DFT results

formula & symmetry & functional & ordinary index n$_o$ at 589 nm (E ⊥ c) & n (E ∥ c, λ = 589 nm) \\
\hline
K2TlInTe4 & I-42m & r²SCAN+rVV10 shifted to the HSE06 gap & 3.96 & 4.24 \\